First-principles data

* Mg3La contact to 6H-SiC(0001): r2SCAN energy per unit interface area 1.08 J/m²
* In0.1875Ga0.8125As0.6875P0.3125/Al0.0625Ga0.9375As heterojunction, (001) orientation, at the in-plane lattice constant of GaAs: HSE06 with spin–orbit coupling conduction band offset (Al0.0625Ga0.9375As relative to In0.1875Ga0.8125As0.6875P0.3125) 0.045 eV, valence band offset (In0.1875Ga0.8125As0.6875P0.3125 relative to Al0.0625Ga0.9375As) -0.058 eV, calculated bandgap of In0.1875Ga0.8125As0.6875P0.3125 1.386 eV, calculated bandgap of Al0.0625Ga0.9375As 1.373 eV
* MgZn–a-HfO2 interface: r2SCAN (remark: a learned potential made the glass) vacuum work function of the separated metal slab 3.498 eV, unrelaxed W_sep 1.852 J/m²
* Al0.5625Ga0.4375N/Al0.875Ga0.125N heterojunction, (0001) orientation, at the in-plane lattice constant of AlN: HSE06 with spin–orbit coupling conduction band offset (Al0.875Ga0.125N relative to Al0.5625Ga0.4375N) 0.516 eV, calculated bandgap of Al0.5625Ga0.4375N 4.539 eV, calculated bandgap of Al0.875Ga0.125N 5.327 eV